DFT results

Compound; Case; Method; Remark; Result
bare Mo(110); "reaction MoO2Cl2 → MoO2Cl* + Cl* at a full inhibitor layer of chlorotrimethylsilane (bound by SiMe3Cl → SiC3H9* + Cl*; 2.0 per nm²), 1.54 nm² cell"; rev-vdW-DF2//r²SCAN+rVV10; "not checked against measurements; an unconfirmed saddle; the inhibitors move aside, over an unknown barrier"; "transition-state energy (relative to the separated reactants) -3.52 eV; activation barrier (from the adsorbed state) 0.15 eV"
OH-terminated amorphous SiO2 (4.1 OH nm⁻²); "reaction O-H* + RuCp2 → O-Ru(C5H5)* + CpH (RuCp2 = bis(cyclopentadienyl)ruthenium) at a full inhibitor layer of bis(dimethylamino)dimethylsilane (bound by SiMe2(NMe2)2 + H* → SiC4H12N* + C2H7N; 2.1 per nm²), 1.45 nm² supercell"; HSE06-D3(BJ)//r²SCAN+rVV10; "not checked against measurements; an unconfirmed saddle; one patch of a glass that a learned potential made; the slab has a lower form"; "transition-state energy (relative to the separated reactants) 1.90 eV; activation barrier (from the adsorbed state) 2.68 eV; shift of the transition-state energy by the inhibitor (inhibited less uninhibited surface, each at its best site) 1.13 eV"
clean Ru(0001); "reaction [C6H6N]* + Ru(cymene)(chd) → [C6H6N]Ru(cymene)* + chd (Ru(cymene)(chd) = (1,3-cyclohexadiene)(p-cymene)ruthenium) at a full inhibitor layer of aniline (bound by aniline → C6H6N* + ½ H2; 1.9 per nm²), less one molecule per cell,, 1.57 nm² supercell"; rev-vdW-DF2//r²SCAN+rVV10; "not checked against measurements; from a constrained structure, not a true saddle"; transition-state energy (relative to the separated reactants) -0.45 eV
OH-terminated amorphous Ta2O5 (4.7 OH nm⁻²); reaction MoO2Br2 → MoO2Br* + Br*, 1.27 nm² supercell; optB88-vdW//r²SCAN+rVV10; "r2SCAN+rVV10 missed its lab check on barriers; a higher saddle may lie on the way; one patch of a glass that a learned potential made; other bonds change too; the saddle may be that of another motion; the slab has a lower form"; transition-state energy (relative to the separated reactants) -1.42 eV